Calculated properties

With the study of doping limits (r²SCAN+rVV10, against HSE06's band edges), we obtain for InSbS (space group C2/m) an n-type doping limit below the CBM of 0.163 eV.
Calculations on normal spinel magnesium thioindate with the study of doping limits (r²SCAN+rVV10, against HSE06's band edges) yield an n-type doping limit below the CBM of 0.20 eV, an E_pin(p-type) − E_VBM of 1.31 eV and a max(n-type doping limit below CBM, p-type doping limit above VBM) of 1.31 eV.
Calculations on KInTe2 (space group I4/mcm) with the study of doping limits (r²SCAN+rVV10, against HSE06's band edges) yield an n-type doping limit below the CBM of -0.401 eV.
Calculations on HgAg2GeSe2S2 (space group C2) with the study of doping limits (r²SCAN+rVV10, against HSE06's band edges) yield an n-type doping limit below the CBM of 0.12 eV, an E_pin(p-type) − E_VBM of 0.36 eV and a max(n-type doping limit below CBM, p-type doping limit above VBM) of 0.36 eV.